Computed values

crystal	case	theory	remark	lowest-energy removal cost among the sites examined, any ligands taken off the surface [eV]
initially bare Nb(110), after adsorbing 4.3 I per nm²	removal of one surface atom as NbI3(g), 0.92 nm² cell	RPBE//r2SCAN+rVV10	not checked against measurements; an upper bound	7.62
initially bare 4H-SiC(11$\bar{2}$0) after adsorption of 7.5 O per nm²	removal of one surface atom as CO2(g), periodic surface cell, 1.07 nm² in area	r2SCAN+rVV10	not checked against measurements; a rebuilt layer, which a real surface needn't reach; an upper bound	5.55